DFT results

a-InGaZnO₄ cooled at a rate of 270 × 10¹² K/s, O atom (of a hydroxyl; neighbours Zn at 2.08 Å (which has 4 O), In at 2.22 Å (6 O), In at 2.25 Å (6 O); H at 0.971 Å; 0.97 Å from the defect) at interstitial H (charge +1; as a hydroxyl; nearest metals In at 2.7 Å, Zn at 2.8 Å, In at 2.8 Å, In at 3.1 Å and In at 3.1 Å), 1 eV broadening, energy scale calibrated to ZnO's measured peak
functional: LAK with a full core hole on r2SCAN geometries
remark: such values missed their lab check; a learned potential made the glass; includes a lasting rearrangement of the glass
onset energy of the oxygen K-edge NEXAFS spectrum at the 0.25 Mb level: 533.68 eV
centroid energy of the O K-edge absorption spectrum between 528 and 548 eV: 539.19 eV
oxygen K-edge absorption peak energy (1st of 2 peaks): 535.8 eV
O K-edge absorption peak energy (2nd of 2 peaks): 538.6 eV